Simulation summary

[PBEsol on HSE06 geometries] m-hafnium oxide, Sc–W complex (Sc_Hf–W_Hf), charge -1, spin 1, about C1 symmetry, nucleus: Hf with 7 O at 2.04 to 2.25 Å, 3.42 Å from the atom with the most spin (remark: hardly checked against measurements for such a metal; the isotropic part lacks core polarization): isotropic hyperfine coupling constant of ¹⁷⁷Hf = 9.60 MHz, axial part (A∥ − A_iso)/2 of the ¹⁷⁷Hf hyperfine tensor = 0.29 MHz